surface reaction Al(CH₃)Br_ads → AlBr_ads + CH₃_ads over Mo(111); rev-vdW-DF2; Al-C distance in the transition state (breaking bond): 3.63 Å; magnitude of the transition state's imaginary frequency (rigid slab): 118 cm-1; net Bader charge on the adsorbate in the transition state: -0.32 e; zero-point correction to the forward barrier: -0.04 eV
GaAs, interstitial B atom, at the chemical-potential limit giving the lowest formation energy, Δμ(B) = -0.09 eV (elemental reference); r2SCAN with HSE06 band edges (remark: a lower state may be missing; not checked against measurements); formation energy with Fermi level at valence band top (charge -3): 9.10 eV; formation energy with Fermi level in mid gap: 4.15 eV
amorphous In-Ga-Zn oxide (In:Ga:Zn = 1:1:4), Ga atom (bonded to 4 O at 1.81 to 1.88 Å), defect-free, quenched sample 1; r²SCAN (remark: such values missed their lab check; a learned potential made the glass); quadrupole coupling C_Q of ⁷¹Ga: -8.0 MHz; field-gradient asymmetry η: 0.82
the gas-phase reaction Ge(nPr)4 → GeH(nPr)3 + propene; PBE0-D3(BJ); magnitude of the transition state's imaginary frequency: 946 cm-1; C-H distance in the transition state (breaking bond): 1.374 Å; Ge-C distance in the transition state (breaking bond): 2.437 Å; Ge-H distance in the transition state (forming bond): 1.726 Å
Ru₄Al₃B₂ (P4/mmm, no. 123), crystal structure from r2SCAN; HSE; mean Fermi velocity: 6.46 ×10⁵ m/s
aqueous oxidation of the Ge-Si bond of Ge(SiH3)(OH)2-SiH3 (a cluster model of SiGe) by peracetic acid with HF, microsolvated by 3 additional waters, 1 M etchant with its components preassociated, oxidation via a stepwise route; r2SCAN-D4/SMD//B3LYP-D4 (remark: this method missed its lab check; ωB97M-V's barriers for Ge and SiGe are far above those from measured etch rates); Gibbs energy barrier at 25 °C (largest rise from the reactants or any minimum reached first): 73.9 kJ/mol; log10 of the Eyring rate per bond in s⁻¹ (25 °C, 1 mol/L of preassociated etchant): -0.2
rutile TiO2, (100) film clamped to the lattice of WO2, space group C2, the ideal rutile cell's axes; r2SCAN+rVV10 (remark: not checked against measurements; one mode may be slightly unstable); lattice constant a: 4.538 Å; lattice constant b: 4.887 Å; lattice constant c: 2.772 Å; volume per formula unit: 30.74 Å³; largest deviation of a cell angle from 90°: 0.1 degrees
AlN, Si-on-N substitution, charge +1, spin 1, about Cs symmetry, nucleus: Al with 3 N at 1.84 to 1.87 Å and 1 Si at 2.31 Å, 2.31 Å from the atom with the most spin, mean of 2 alike; r2SCAN on HSE06 geometries (remark: the isotropic part lacks core polarization); isotropic ²⁷Al hyperfine coupling a: 32.9 MHz; axial ²⁷Al hyperfine coupling b (A∥ = a + 2b): 8.25 MHz
gaseous NbF5(SMe2); PBE0-D3(BJ); dipole moment: 4.63 D; HOMO energy: -8.21 eV; computed HOMO-LUMO gap: 5.65 eV; zero-point energy: 234.2 kJ/mol; standard entropy at 298 K: 472 J/(mol K); harmonic wavenumber of the strongest infrared band: 672 cm-1
NbSi₂ (P6₂22, no. 180), 0.2 at% Si above stoichiometry; RPBE + transition-state theory with r2SCAN vibrations (remark: the same calculation in r2SCAN missed its lab check on diffusion in compounds; a lower path may exist); Arrhenius activation energy at 300 °C of the net-transport (not tracer) diffusivity of Si (along c): 2.68 eV; log10 of the net-transport (not tracer) diffusivity of Si in cm²/s at 100 °C (along c): -37.8; log10 of the net-transport (not tracer) diffusivity of Si in cm²/s at 300 °C (along c): -25.1; log10 of the net-transport (not tracer) diffusivity of Si in cm²/s at 400 °C (along c): -21.6
amorphous SiO₂ with a surface fluorine density of 4.1 nm⁻², surface Si atom (bonded to 3 O, and to Cl of the adsorbate; 3.3 Å below the adsorbate-free surface's top heavy atom) beside reacted MoOCl4 (split into Cl3MoO (on O) and Cl (on Si)), adsorbed at a surface density of 0.69 × 10¹⁴ per cm²; r2SCAN on r2SCAN+rVV10 geometries (remark: one small patch, and a learned potential made the glass; the surface is metastable, as it has a lower form; other products may be lower); Bader charge of Si (ground state): 3.16 e; Bader charge of Si (with the core hole, counting its charge): 3.22 e
amorphous HfO₂ film surface with an areal OH density of 6.7/nm², reaction [C2H5O]* + Ru(tmm)(CO)3 → [C2H5O]Ru(tmm)(CO)2* + CO (Ru(tmm)(CO)3 = tricarbonyl(trimethylenemethane)ruthenium) at a full inhibitor layer of ethanol (bound by EtOH + OH* → C2H5O* + H2O; 5.9 per nm²), less one molecule per cell,, 1.19 nm² supercell, gas pressure 10 Pa; transition-state theory on r2SCAN+rVV10 (remark: not checked against measurements; a higher saddle may lie on the way; from a constrained structure, not a true saddle; one patch of a glass that a learned potential made; the constraint may raise the top; with estimated vibrations); log10 of the prefactor of the reaction from the adsorbed state in s⁻¹ (250 °C): 13.2; log10 of the rate constant of the reaction from the adsorbed state in s⁻¹ (250 °C): -18.2
Ru substituting for one Si atom in the outermost atomic layer of Si-terminated ZrSi₂(021), axes c < a < b; r2SCAN+rVV10 on rescaled rev-vdW-DF2 geometries (remark: the same calculation in rev-vdW-DF2 missed its lab check on pure metals); substitution energy (Ru taken from solid Ru, Si returned to solid Si): 1.72 eV; segregation energy (from the like site 5.6 Å deep, negative if this site is favored): 0.06 eV
am-InGaZnO₄, O atom (bonded to 1 In, 1 Ga and 2 Zn; to 2 In, 1 Ga and 1 Zn without the defect; 3.90 Å from the defect) at an O vacancy holding two H (charge +2; as one H on metal and a hydroxyl; the missing O was bonded to 3 In; nearest metals In at 2.0 Å, In at 2.1 Å, In at 2.3 Å, Zn at 3.1 Å and In at 3.2 Å); r²SCAN (remark: such values missed their lab check; a learned potential made the glass); quadrupole coupling C_Q of ¹⁷O: -3.82 MHz; field-gradient asymmetry η: 0.54
a-SiO₂/a-InGaZnO₄ interface with a nearby oxygen vacancy, 0.7 Å from interface 2 in a-InGaZnO₄, coordinated by 1 In, 1 Si and 1 Zn; TASK (remark: one site in one model; a lower structure may be missing; the same calculation in HSE06 missed its lab check); effective correlation energy U (charge +1): -0.64 eV
Lu-doped zinc-blende AlN (16.7% of cations replaced), zero stress, one Al₄₀Lu₈N₄₈ special quasirandom structure (SQS); DFT-LDA (remark: not checked against measurements); energy relative to the wurtzite phase: 71.7 meV per formula unit